Computed values

Compound & Space group & System & Functional & Result \\
\hline
Re2B & Pnma & - & DFT-PBE & calculated density 17.86 g/cm3; cohesive energy E_c 7.52 eV per atom; total DOS at the Fermi energy 0.40 per eV per atom \\
Na₂H(OH) & P2/m & - & DFT-PBE & compression modulus 17 GPa \\
NaGeH₃ & R3m & - & hybrid DFT (HSE06) & calculated E_g^dir 3.51 eV \\
yttrium copper aluminum oxide YCu₃Al₄O₁₂ & Im3̄ & - & DFT (r2SCAN) & G 153 GPa; Young's modulus 377 GPa \\
cobalt fluoride Co₅F₁₄ & C2 & - & DFT (r2SCAN) & formation energy per atom -2.14 eV per atom \\
lithium copper fluoride Li₂CuF₄ & Cmce & - & DFT (r2SCAN) & calculated E_g^dir 1.18 eV \\
Mg-Zr-Cu compound MgZr₃Cu₄ & R3̄m & - & DFT-PBE & calculated density 6.72 g/cm3; cohesive energy E_c 4.41 eV per atom; total DOS at the Fermi energy 0.99 per eV per atom \\
rubidium lead magnesium bromide Rb₂PbMgBr₆ & C2/m & gap: HSE06, wavelength: 589, thickness: 500 & r²SCAN with independent particles and HSE06's gap, where absorption reaches 1 per μm & photon energy at α = 1 × 10⁴ cm⁻¹ 4.18 eV \\